Simulation summary

When a neutral titanium-on-iridium antisite defect (Ti_Ir) in Ti3Ir2CuGaAl2 in Amm2 (relative to the pure elements, supercell of 27 atoms) is calculated with SevenNet-0 (machine-learned potential), the defect formation enthalpy ΔHf is 1.7 eV.
When a neutral native fluorine interstitial (F_i) in Na3GaF6 in R-3 (relative to the pure elements, supercell of 30 atoms) is calculated with SevenNet-0 (machine-learned potential), the defect formation enthalpy ΔHf is 0.1 eV.
When a neutral copper-on-selenium antisite defect (Cu_Se) (site 2 of 2) in Cu2ZnSiSSe3 in P1 (relative to the pure elements, supercell of 40 atoms) is calculated with PBEsol, the defect formation enthalpy ΔHf is 3.1 eV.
When a neutral Zr vacancy (site 1 of 5) in HfZr12Al3 in P4/mmm (32-atom cell, from the pure elements) is calculated with r2SCAN+SOC, the defect formation enthalpy ΔHf is 2.6 eV.